Computed values

Ca2CdP2 in Cmc21, #36 | HSE06 | complexity factor of the holes in HSE06 1.4 | hole mass in HSE06, in the lightest direction 0.24 mₑ | hole mass in HSE06, in the heaviest direction 1.50 mₑ | least vertical distance from the holes' band to the next, near its edge, in HSE06 0.08 eV | assured complexity factor of the holes in HSE06 1.4 | assured density-of-states mass of the holes in HSE06 0.62 mₑ